First-principles data

ZnBeTe2 [Pna21] by r2SCAN+rVV10 => cell volume per atom 25 Å3/atom
Ga12Si36C36PN11 [Cm, monoclinic] by DFT (r2SCAN) => magnetic moment per atom 0.0 μB/atom
Tb4Sb3Te [Pm-3m, cubic] by r2SCAN+rVV10 => bulk modulus 69 GPa
La2Pd4GaGe3 [P4mm] by DFT (r2SCAN) => bulk modulus 110 GPa